Simulation summary

| Formula | Symmetry | Case | Theory | Result |
|---|---|---|---|---|
| In2Ga2STe3 | R3m | (11-20) surface, 8.3 Å film | GGA-PBEsol | mean distance to the nearest neighbour 2.702 Å; distance between the film's outermost nuclei 7.099 Å; shortest distance between two atoms 2.288 Å |
| Ru2AuAl3 | - | (110) film, about 11 Å thick (on the ordered crystal's own axes), with In for the outermost Al | GGA-PBEsol | mean distance to the nearest neighbour 2.556 Å; height between the outermost atoms 9.715 Å; distance from a replaced site to the nearest atom of the rest of the film 2.647 Å |